| crystal | space group | functional | result |
|---|---|---|---|
| Pt2AuZn5 | I4/mmm, No. 139 | r2SCAN meta-GGA | R(450 nm) 47 %; R(550 nm) 76 %; R(633 nm) 81 %; R(650 nm) 82 % |
| ScHf2Zr7 | Immm, No. 71 | r2SCAN meta-GGA | heat of formation 0.06 eV/atom |
| RbK3Na2Cl6 | C2/m, No. 12 | r2SCAN + SOC | VB spin splitting 0.00 meV; linear spin-splitting coefficient for holes 0.00 eV Å; spin splitting ΔCB 0.00 meV; conduction-band spin-splitting coefficient α 0.00 eV Å |
| VIr2Pt | Ama2 | r2SCAN meta-GGA | ρ × λ (worst axis) 16.7 ×10⁻¹⁶ Ω m² |